Calculated properties

PET-MAD-S 1.6 (machine-learned potential) predicts that a (110)-oriented B2 ruthenium aluminide surface (8.4 Å film) has a γ_surf of 2.44 J/m².

SevenNet-l3i5 (machine-learned potential) predicts that a (100)-oriented As2 Eu1 Rh2 surface (I4/mmm) (4.0 Å film) has a γ_surf of 0.80 J/m².

PBEsol gives the (110) surface of B19 TiAu (Pmma) (3.6 Å film) a γ_surf of 1.85 J/m².

PBE predicts that a (001)-oriented Ge1 Ir1 Nb1 surface (Pnma) (3.7 Å film) has an average nearest-neighbor distance ⟨d_NN⟩ of 2.571 Å, a height difference between the highest and lowest nuclei in the film of 2.731 Å and a shortest interatomic distance of 2.549 Å.

PBEsol gives a (010)-oriented Nb1 Si4 Ti1 surface (Amm2) (7.0 Å film) an electronic density of states near the Fermi level (within about 0.2 eV) of 0.512 states/eV per atom.

RPBE+D3 gives a (11-20) film of ordered Cd0.5Hg0.5S (about 8 Å thick ({110} on the underlying cubic axes), with Te for the outermost S) an ionisation energy of 4.80 eV.

WC gives the (010) surface of InGa2P3 (Imm2) (11.8 Å film) an ionisation energy of 5.29 eV.

PBEsol+D3 predicts that the (100) surface of In3P2As (I-4m2) (8.5 Å film) (remark: doubtful: it includes the strain energy of another functional's geometry) has a γ_surf of 0.78 J/m².

r2SCAN+rVV10 predicts that FeB-type TiSi (Pnma) has a ΔE_f of -0.83 eV atom⁻¹. Measurements on it find a formation enthalpy of -39.2 kcal/mol, or -0.85 eV/atom (orthorhombic).

r2SCAN gives indium on the tantalum site (site 2 of 4) in C2 Si1 Ta1 (P3m1) (8.33% In) a lattice parameter a of 3.219 Å, a lattice parameter c of 21.98 Å, an avg. dopant–NN distance (4 neighbors) of 2.220 Å and a volume change per atom of 0.657 %.

PET-OMat-S (machine-learned potential) gives a (110)-oriented Heusler MnNi2Sb surface (8.3 Å film) a γ_surf of 0.91 J/m².

rVV10 predicts that SnPbGe2Se2S2 (Pm) has an average nearest-neighbor distance for sulfur atoms of 2.408 Å.

r2SCAN+rVV10 gives a sheet of Br4 Cd1 Fe1 (C2/m) (2 layers) a computed E_gap of 0.00 eV.

LDA gives a neutral missing phosphorus atom in ordered AlP0.5As0.5 (P-4m2) (32-atom cell, from the pure elements) (remark: doubtful: it includes the strain energy of another functional's geometry) an E_f of 4.44 eV.

PET-OMAD-S (machine-learned potential) predicts that the (11-20) surface of AlB3P2As2 (R3m) (5.1 Å film) has a γ_surf of 1.22 J/m².

PBE+D3(BJ) gives Cl substituting for Se (site 2 of 4) in WSSe (P3m1) (1 in 12) (remark: doubtful) a substitution energy of 0.99 eV.

PW91 gives the (010) surface of InGa2P2As (Imm2) (8.0 Å film) a CBM depth below vacuum of 3.93 eV.

PBEsol gives neutral interstitial selenium in Ba1 Cu2 Se2 (I4/mmm) (25-atom cell, from the pure elements) an E_f of 1.72 eV.

PBE gives Mg3 Mn1 Ni8 Sn4 (Pm-3m) an electronic density of states near the Fermi level (within about 0.4 eV) of 0.562 states/eV per atom, a spin polarisation near the Fermi level of -9.67 %, a largest single-site spin moment (m_max) of 3.511 Bohr magnetons and a Ni2MnSn–Ni2MgSn mixing energy (Fm-3m endmembers as reference) of -0.324 meV per atom.

PBE predicts that zinc on the gallium site (site 2 of 2) in Al2 Ga1 P3 (Cm) (12.5% Zn) has a lattice parameter a of 20.22 Å, a unit cell dimension b of 3.877 Å, a lattice parameter c of 6.387 Å, an avg. dopant–NN distance (4 neighbors) of 2.381 Å and a volume change per atom of -0.130 %.

HSE06@PBE gives a (100)-oriented rutile stannic oxide surface (9.7 Å film) (remark: doubtful: the step to a band edge, which was taken from another method's bands, may not hold here) an ionisation energy of 9.33 eV. Measurements on SnO2 (P42/mnm) find an ionisation energy of 8.6 eV.

HSE06@PBE gives ordered Ga0.5Al0.5N (Cm) a computed largest spacing between adjacent energy levels near the Fermi level of 4.042 eV and a computed HOMO-LUMO gap of 4.042 eV.

PBE gives a neutral missing aluminum atom (site 1 of 3) in ordered In0.5Al1.5O3 (R3) (40-atom cell) an average outward relaxation of the first-neighbor shell around the defect of 0.222 Å and a maximum change in position of a host atom of 0.440 Å.

r2SCAN gives a (110)-oriented Co1 Cu1 Ni1 surface (Imm2) (10.1 Å film) (remark: doubtful: it includes the strain energy of another functional's geometry) a γ_surf of 1.84 J/m².